Compound	System	Theory	Rise of the W (at 15.73 fs) [Å]	Rise of the W (at 33.07 fs) [Å]	Rise of the W (at 49.13 fs) [Å]	Rise of the W (at 72.01 fs) [Å]	Rise of the W (at 94.9 fs) [Å]	Rise of the W (at 124.32 fs) [Å]
clean W(110) surface after addition of 4.7 F/nm²	recoil ejection of W from the surface, kick along the outward normal to W, 10 W-W and 1 W-F bonds to the surface, 1.59 Å below the highest atom, 0.85 nm² cell at 0 K, one trajectory at 11.67 eV recoil	r2SCAN molecular dynamics	0.54	1.07	1.51	2.07	2.54	3.05